Calculated properties

Crystal	Case	Functional	Remark	Q_Bader of S (final state, incl. core-hole charge) [e]	Adsorbate's uptake of Bader electrons in response to core ionisation (overstates the charge transfer)
unfunctionalized (0001) face of hexagonal La2O3	S atom (bonded to H and C, and to La of the surface) of intact adsorbed EtSH, adsorbed at an areal density of 0.83/nm²	r2SCAN on r2SCAN+rVV10 geometries	at best metastable, as a reacted form is lower; a little less sure, as it converged slowly	-0.03	0.13